DFT results

At the r2SCAN+rVV10 level, the reaction La-O + HCl → La-Cl + H-O of one molecule with one La-O bond in La2O3 glass (at a 2.41 Å La–O bond taken as representative, attacked La coordinated to 6 O, leaving O to 4 La at angles of 95°, 98° and 110° to the bond, FS) (remark: a learned potential made the glass; other bonds change too; the molecule falls apart with no barrier; the attacked bond doesn't fully break) shows a r(La_attacked–O_leaving) of 2.91 Å, a r(La_attacked–Cl_molecule) of 2.97 Å, a separation between the incoming molecule's Cl and the transferred H of 3.61 Å and a distance between the leaving O and the transferred H of 0.99 Å.
According to collision theory for hard spheres 5 Å across, the gas-phase reaction of Co(CO)3 with HBr giving the oxidative-addition product CoHBr(CO)3 (remark: not checked against measurements; no saddle was found, and the real rate may be far lower; may be far slower at low pressure) has a log10 of an upper bound on the high-pressure-limit rate coefficient in cm³ molecule⁻¹ s⁻¹ at 100 °C of -9.5, a log10 of an upper bound on the high-pressure-limit rate coefficient in cm³ molecule⁻¹ s⁻¹ at 200 °C of -9.5, a log10 of an upper bound on the high-pressure-limit rate coefficient in cm³ molecule⁻¹ s⁻¹ at 300 °C of -9.4 and a log10 of an upper bound on the high-pressure-limit rate coefficient in cm³ molecule⁻¹ s⁻¹ at 400 °C of -9.4.
At the PBE0-D3(BJ) on r2SCAN+rVV10 geometries level, the reaction Si-N + HBr → Si-Br + H-N of one molecule with one Si-N bond in SiBCN glass (H atomic fraction 8%, model stoichiometry Si28B24N54C8H10) (for one typical Si–N bond of length 1.67 Å, Si bound to 3 N and 1 C, departing N bound to 3 Si, Si–N–Si angles of 124° and 140° to this bond) (remark: the same calculation in r2SCAN+rVV10 missed its lab check on reaction energies; the glass is a bond-switching model; other bonds change too; this glass's gap and easiest reactions may be those of defects; the attacked bond doesn't fully break) shows a reaction energy relative to the gas-phase molecule and the pristine glass (negative = exothermic) of 4.41 eV.
According to r2SCAN, a Hg(Ti) center in rutile titanium dioxide in P42/mnm (overall spin moment 1 μB when the defect charge is +1, 0 μB when it is 0) (remark: one charge is never the lowest (negative U); depends on the cell's size; such energies were too low in their lab check) has a vertical transition energy for radiative electron capture, initial charge state +1 of 1.07 eV.